DFT results

crystal & space group & case & theory & binding energy for single-N insertion [eV] & change in cell volume induced by one extra nitrogen atom [Å3] & total magnetic moment of the cell with one extra N atom relative to the pristine cell [Bohr magnetons] \\
\hline
Lu3Y2Ge3 & P63/mcm & interstitial N & r²SCAN & 3.81 & -2.5 & 0.00 \\